Calculated properties

PET-OMAD-S (machine-learned potential) run on BiY₄Mg₃(112̄0) surface (R3̄m), film thickness 13.3 Å finished: surface energy = 0.84 J/m²
vdW-DF3-opt2 run on Pd₂PtLa₂(001) surface (Immm), film thickness 12.1 Å (remark: doubtful: it includes the strain energy of another functional's geometry) finished: surface energy = 1.55 J/m²
MACE-MPA-0 (machine-learned potential) run on Ni₈Nb(100) surface (I4/mmm), film thickness 11.2 Å finished: surface energy = 2.42 J/m²
HSE06 run on AlCoTi(001) surface (Cmcm), film thickness 10.0 Å (remark: doubtful: it includes the strain energy of another functional's geometry) finished: surface energy = 2.25 J/m²
PET-OMat-S (machine-learned potential) run on BiY₃Te₂(010) surface (C2/m), film thickness 13.0 Å finished: surface energy = 0.58 J/m²
r2SCAN run on HgCd₄S₄Se(010) surface (Cm), film thickness 6.2 Å finished: surface energy = 0.43 J/m²
PBEsol run on Ga₅Mg(110) surface (C2/m), film thickness 14.7 Å finished: surface energy = 0.64 J/m²
PBEsol run on ZrAu2Al (Fm-3m), (110) surface, 4.6 Å film finished: surface energy = 1.40 J/m²
N12 run on In₄Hf₃(100) surface (P4/mbm), film thickness 15.2 Å (remark: doubtful: it includes the strain energy of another functional's geometry) finished: surface energy = 1.50 J/m²
r²SCAN+SOC run on Pd5Se2 (C2/c), (001) surface, 13.6 Å film (remark: doubtful: it includes the strain energy of another functional's geometry) finished: surface energy = 0.87 J/m²
MACE-MPA-0 (machine-learned potential) run on MnKSb(100) surface (P4/nmm), film thickness 11.4 Å (remark: not the ground state) finished: surface energy = 0.42 J/m²
r2SCAN run on Ba4As2O (I4mm), (100) surface, 12.6 Å film finished: surface energy = 0.60 J/m²
MACE-MPA-0 (machine-learned potential) run on PdBa₂O₃(001) surface (Immm), film thickness 6.6 Å finished: surface energy = 0.50 J/m²
r²SCAN+rVV10 run on La3RuIn (P63/mmc), (10-10) surface, 19.5 Å film finished: surface energy = 0.81 J/m²
PBEsol run on magnesium orthogermanate(001) surface (Fddd), film thickness 13.5 Å finished: surface energy = 1.08 J/m²
MACE-MPA-0 (machine-learned potential) run on CuScCaSe₃(010) surface (P2₁/m), film thickness 7.7 Å finished: surface energy = 0.64 J/m²
r2SCAN run on Pt₂B(010) surface (Pnnm), film thickness 5.6 Å finished: surface energy = 2.05 J/m²
rMS-RPBEl run on Sn₄AuSb₃(110) surface (Pmn2₁), film thickness 12.0 Å (remark: doubtful: it includes the strain energy of another functional's geometry) finished: surface energy = 0.31 J/m²
r2SCAN run on CuZrSi₂(100) surface (P4/nmm), film thickness 7.4 Å (remark: doubtful: it includes the strain energy of another functional's geometry) finished: surface energy = 2.00 J/m²
r2SCAN run on Ca3Mg4Sc (P4/mmm), (110) surface, 13.4 Å film finished: surface energy = 0.72 J/m²
LDA run on HgAg₂GeSe₂Te₂(110) surface (Fmm2), film thickness 12.3 Å (remark: doubtful: it includes the strain energy of another functional's geometry) finished: surface energy = 0.53 J/m²
HSE06 run on Rh₂FeGe(100) surface (I4/mmm), film thickness 5.9 Å (remark: doubtful: it includes the strain energy of another functional's geometry) finished: surface energy = 1.91 J/m²
PBEsol run on Pt₂MgSrSi₂(101̄0) surface (P3̄m1), film thickness 11.0 Å finished: surface energy = 1.59 J/m²
LDA run on Bi₂CaO₄(010) surface (Fdd2), film thickness 8.9 Å finished: surface energy = 0.64 J/m²